Calculated properties

At the DFT (PBEsol) level, Ni3Al (Pm-3m) (L12 structure, in tension along [111], other stresses relaxed) shows a volume change (at 1% tensile strain) of 0.6 %, a volume change (at 2.5% tensile strain) of 1.5 %, a volume change (at 5% tensile strain) of 3.2 %, a volume change (at 7.5% tensile strain) of 4.8 % and a volume change (at 10% tensile strain) of 6.6 %.
According to optB88-vdW on rev-vdW-DF2 geometries, an ordered monolayer of the thiol C6HF5S (R-SH → RS* + ½ H2, R = pentafluorophenyl) on clean Mo(110) single-crystal surface (molecules packed at 4.09 per nm², 2 to a cell) (remark: not checked against measurements; noisy by about 0.05 eV) has a work function of the uncoated surface of 4.85 eV.
At the r2SCAN+rVV10//rev-vdW-DF2 level, solid Bi(C7H14NS2)3 (C7H14NS2 has SMILES CCCCN(CC)C(=S)[S-]) (molecular solid crystallizing in P1̄, primitive cell containing 2 formula units) (remark: the same calculation in rev-vdW-DF2 missed its lab check on differences between like compounds) shows a sublimation enthalpy at 298 K of 257.9 kJ/mol.
At the PBEsol on HSE06 geometries level, interstitial C in beta-Ga2O3 (C2/m) (charge +1, spin 1/2, about C1 symmetry) (remark: this charge is never the stable one) shows a net spin on all the C atoms of 0.58 electrons, a net spin on all the Ga atoms of 0.13 electrons and a net spin on all the O atoms of 0.29 electrons.
According to harmonic transition-state theory on rev-vdW-DF2, acac* → CH₃CCHC(CH₃)O* + O* on Al/Ru-terminated RuAl(110) (acac: acetylacetonate) (remark: this method missed its lab check on barriers) has a log10 of the forward rate constant in s⁻¹ (200 °C) of 8.3, a log10 of the forward rate constant in s⁻¹ (300 °C) of 9.1, a log10 of the forward rate constant in s⁻¹ (400 °C) of 9.8 and a log10 of the backward rate constant in s⁻¹ (300 °C, per site at unit coverages) of 3.7.
At the optB88-vdW on rev-vdW-DF2 geometries level, an ordered monolayer of the thiol C12H10S (R-SH → RS* + ½ H2, R = biphenyl-4-yl) on clean Ni(111) single-crystal surface (molecules packed at 3.21 per nm², 1 to a cell) (remark: this kind of calculation missed its lab check; such changes were mostly too negative; noisy by about 0.05 eV) shows a change in work function on coating of -1.39 eV.
According to PBE0-D3(BJ)//ωB97X-D3(BJ), an intermediate of the proton-transfer (protolysis) reaction Ta(OH)₃Cl₂ + H₂O → Ta(OH)₄Cl + HCl in the gas phase (singlet, whose only reacting bonds are the old H-O and the new Ta-O, off the path) (remark: not checked against measurements) has an enthalpy at 298 K relative to the separated reactants of -6.4 kJ/mol.
At the r2SCAN on r2SCAN+rVV10 geometries level, a surface Ge atom (bonded to 3 Ge, and to Si of the adsorbate; 0.5 Å below the adsorbate-free surface's top heavy atom) beside the adsorbed product of the step SiH(NMe2)3 → SiH(NMe2)2* + NMe2* on clean Ge(100)-p(2×2) with buckled dimers (surface coverage 0.78 nm⁻²) (remark: the product may have lower forms) shows a Bader charge of Ge (ground state) of -0.17 e and a Bader charge of Ge (with the core hole, counting its charge) of -0.66 e.
At the HSE06 on r2SCAN geometries level, an In atom (neighbours O at 2.10, 2.15, 2.18, 2.18, 2.21 and 2.42 Å; nearest metal Ga at 2.98 Å; 3.75 Å from the defect) at an O vacancy holding one H (charge 0; as H on metal; the missing O was bonded to 3 Ga; nearest metals Ga at 2.1 Å, Ga at 2.3 Å, Ga at 2.5 Å, Ga at 3.2 Å and In at 3.4 Å) in a-InGaO (In:Ga = 1:5) (remark: a learned potential made the glass; this form is never the stable one in HSE06) shows a net s spin on the atom (in its PAW sphere) of 0.002 electrons, a net p spin on the atom (in its PAW sphere) of 0.000 electrons and a net d spin on the atom (in its PAW sphere) of 0.000 electrons.
At the HSE06 ΔSCF on r2SCAN+rVV10 geometries level, an F atom (in F3S; bonded to S) of reacted SF4 (split into F3S (on Hf and O) and F (on Hf)) on bare monoclinic HfO2(-111) (coverage 0.76 per nm²) (remark: not checked against measurements; other products may be lower) shows a core-level F 1s binding-energy shift (relative to F bonded to S in gaseous SF4, a mean over 4 such atoms) of -1.14 eV.
At the HSE06 on r2SCAN geometries level, an O atom (bonded to 2 In and 2 Ga; 3.62 Å from the defect) at interstitial H (charge -1; as H on metal; nearest metals In at 1.8 Å, Ga at 2.4 Å, Ga at 2.9 Å, In at 2.9 Å and Zn at 3.0 Å) in amorphous In-Ga-Zn-O (In:Ga:Zn = 3:2:1) (remark: such values missed their lab check; a learned potential made the glass; usually not the lowest form at this charge) shows a quadrupole coupling C_Q of ¹⁷O of 2.76 MHz.
At the ωB97M-V//ωB97X-D3(BJ) level, gaseous Fe(CO)3(thf)⁺ (cation of: tricarbonyl(tetrahydrofuran)iron) (remark: a ground state's spin is unsure) shows a ground-state spin multiplicity of 4.